Calculated properties

| Crystal | Case | Theory | Remark | Result |
|---|---|---|---|---|
| dimerized Si0.5Ge0.5(100)-(2×1) with all dimer atoms singly capped by hydrogen | etch step F2(g) → F (on a further Si) + F (on the site's own Si), with the surface's Ge-Si (the named bond) parted (the first reaction of F2 near the Si-Ge back bond of (*Ge)2(*GeH)SiH), at a site with one Ge that starts bonded to Si at 2.39, Si at 2.40, Si at 2.44 and Ge at 2.45 Å, 1.22 nm² cell | r2SCAN+rVV10 | its k-points omit Γ, so the gap may be too wide; one random arrangement of the alloy | calculated band gap of the thin slab before the reaction step, including surface states 1.68 eV; calculated energy gap Eg of the thin slab with its surface states after reaction, before product desorption 1.31 eV |
| Si(110):H (1 H per top Si) | etch step (*Si)SiH3 + H(g) → *Si• + SiH4(g) (H• breaking the last Si-Si back bond; once the site has reacted with 2 H2), 1.25 nm² cell | HSE06-D3(BJ)//r2SCAN+rVV10 | its k-points omit Γ, so the gap may be too wide | calculated band gap of the thin slab before the reaction step, including surface states 2.54 eV; slab HOMO energy vs. vacuum before the reaction step -5.56 eV; slab LUMO energy vs. vacuum before the reaction step -3.02 eV |
| α-cristobalite SiO2(101) with 4.9 single silanols per nm² | etch step (*O)3Si(SH) + H2O(g) → (*O)2Si(OH)(SH) + *OH (H2O breaking the Si-O back bond), 1.63 nm² cell | HSE06-D3(BJ)//r2SCAN+rVV10 | - | calculated band gap of the thin slab before the reaction step, including surface states 6.45 eV; slab HOMO energy vs. vacuum before the reaction step -7.90 eV; slab LUMO energy vs. vacuum before the reaction step -1.45 eV; calculated electronic band gap of the thin slab in the transition structure, with surface states included 6.16 eV; calculated energy gap Eg of the thin slab with its surface states after reaction, before product desorption 6.45 eV |
| amorphous Si3N4 with NH2 and NH surface densities of 4.3 and 4.3 nm⁻² | etch step (*N)3Si(NH2) + HF(g) → (*N)2SiF(NH2) + *NH (HF breaking the Si-N back bond), at the Si that starts bonded to N at 1.72, N at 1.75, N at 1.77 and N at 1.77 Å, whose 1.77 Å bond breaks, 1.16 nm² cell | HSE06-D3(BJ)//r2SCAN+rVV10 | its edge-sharing tetrahedra may be unusually reactive; one patch of a glass that a learned potential made; one site of one small amorphous model; the surface is metastable, as it has a lower form | calculated energy gap Eg of the thin slab with its surface states after reaction, before product desorption 4.53 eV |
| H-terminated Ge(100)-(2×1) (one H per dimer atom) | etch step (*Ge)2(*GeH)GeH + H2(g) → (*Ge)2GeH2 + *GeH2 (H2 breaking the Ge-Ge dimer bond), 1.28 nm² cell | HSE06-D3(BJ)//r2SCAN+rVV10 | its k-points omit Γ, so the gap may be too wide | calculated band gap of the thin slab before the reaction step, including surface states 1.74 eV; slab HOMO energy vs. vacuum before the reaction step -5.11 eV; slab LUMO energy vs. vacuum before the reaction step -3.37 eV; calculated electronic band gap of the thin slab in the transition structure, with surface states included 1.34 eV; calculated energy gap Eg of the thin slab with its surface states after reaction, before product desorption 1.85 eV |
| a-InGaZnO4 slab with a surface OH concentration of 6.9 per nm² | reaction O-H* + SiHCl3 → O-SiHCl2* + HCl (first ligand exchange), 1.16 nm² cell | r2SCAN+rVV10 | one patch of a glass that a learned potential made | calculated thin-slab band gap including surface states before the reaction 1.87 eV; calculated thin-slab band gap with surface states for the activated complex 1.79 eV; calculated thin-slab band gap including surface states after the reaction and removal of any gaseous product 1.83 eV |